Cu2Au8Mn [#12], +1.5% biaxial strain in (100), no Poisson relaxation by HSEsol => magnetic moment 0.41 μ_B/atom
MnFe [P-6m2], P-6m2 order with 56% unlike pairs by r2SCAN meta-GGA => formation energy 0.63 eV/atom
ReVMo2Te8 [#44] by r2SCAN+rVV10 => longest Re–neighbour distance in the first coordination sphere 2.693 angstrom
C2H6Cl5SeTa [#36], under 2 GPa pressure by HSE06+D3 => calculated smallest direct gap 3.190 eV, harmonic average of the effective mass of holes over crystal directions 3.761 m0